Q: What does r2SCAN+rVV10 give for the reaction H2S → SH* + H* (dissociative adsorption) on monoclinic-phase WO3(001) with no adsorbates (A = 1.08 nm² per surface cell)?
A: The Bader net atomic charge on the reacting W atom, transition state is 3.06 e, the Bader net atomic charge on the reacting O atom, transition state is -1.18 e, the Bader net atomic charge on the reacting S atom, transition state is -0.42 e and the Bader net atomic charge on the reacting H atom, transition state is 0.52 e.